Computed values

| Formula | Space group | Case | Functional | r2SCAN-calculated energy of nondissociative adsorption of H₂ [eV] |
|---|---|---|---|---|
| CaRuO3 | Pnma | (010) surface | r2SCAN meta-GGA | -0.11 |
| (102) stannite-type CuZn₂InS₄ surface | - | - | r2SCAN meta-GGA | -0.07 |
| (130) Zr₃AlO surface | Cmcm | - | r2SCAN meta-GGA | -0.51 |
| (130) Sc₆GeS₄ surface | Cmcm | - | r2SCAN meta-GGA | -0.21 |
| Sc10Sn3Sb3 | P-62m | (0001) surface | r2SCAN meta-GGA | -0.19 |
| ZnAs₂ (zinc diarsenide) | P2₁/c | (100) face | r2SCAN meta-GGA | -0.06 |
| (311) BiNi₂O₄ surface | Fd3̄m | - | r2SCAN meta-GGA | -0.15 |
| (0001) Zr₂InC MAX phase surface | P6₃/mmc | - | r2SCAN meta-GGA | -0.23 |
| (100) rock-salt yttrium monoarsenide surface | Fm3̄m | - | r2SCAN meta-GGA | -0.13 |
| (101) Yb₄Ni₂C₅ surface | Pmm2 | - | r2SCAN meta-GGA | -0.19 |
| (001) BiSc₂O₂ surface | I4/mmm | - | r2SCAN meta-GGA | -0.09 |
| (711) Ni₅Pt₂ surface | Cmmm | - | r2SCAN meta-GGA | -0.27 |
| LaBi (lanthanum monobismuthide) | Fm3̄m | (110) face | r2SCAN meta-GGA | -0.18 |
| Ba2NbVO6 | I4/mmm | (110) surface | r2SCAN meta-GGA | -0.25 |